Computed values

Within r²SCAN, orthorhombic TiSn3O8 (Immm) (biaxially strained by +2% in the (001) plane, cell otherwise fixed) is found to have a calculated smallest direct gap of 2.188 eV.
Within HSE06, tetragonal NaClF (I4/mmm) ((110)-plane biaxial strain: +1.6%) is found to have a calculated smallest direct gap of 3.785 eV, an energy relative to the unstrained cell of 0.625 meV/atom and a mean in-plane stress, positive in tension of 0.578 GPa.
orthorhombic Ti2Br5Cl (Amm2) was studied in HSE06+D3(BJ) (remark: doubtful: a missing or small moment may come from starting with too little spin, or none), where its calculated smallest direct gap equals 1.571 eV.
tetragonal Ga3In2P2Sb3 (I-4m2) was studied in HSE06, where its calculated smallest direct gap equals 0.344 eV.
CdBe2HgS4 (I-42m) was studied in DD-RSH-CAM, where its calculated smallest direct gap equals 2.964 eV.
rhombohedral Cu2TeBr6 (R-3) was studied in PBEsol+D3, where its calculated smallest direct gap equals 1.162 eV.
trigonal GaBN2 (P3m1) ((0001)-plane biaxial strain: +1%) was studied in QSGW, where its calculated smallest direct gap equals 5.574 eV.
trigonal Al2WO6 (P-31m) was studied in PBEsol0, where its calculated smallest direct gap equals 5.047 eV.
Within HSE12s, K3Tl3H4F2 (C2) (on the lattice of Cs3K3H4F2) is found to have a calculated smallest direct gap of 1.106 eV.
A two-dimensional crystal of Sb2Se3 was studied in r²SCAN, where its calculated smallest direct gap equals 1.164 eV.
Within r2SCAN0, trigonal RaSr2Cd6As6 (P-31m) is found to have a calculated smallest direct gap of 1.589 eV.
Within HSE06@PBE, rhombohedral K4HgP2 (R-3m) is found to have a calculated smallest direct gap of 1.664 eV.